DFT results

* monoclinic ZrO2 (P21/c), N on O's site next to Ta on Zr's site, charge -1, at a 4-fold site of O, C1 symmetry: HSE06 at r²SCAN's lattice bond length N-Ta (at the defect) 2.110 Å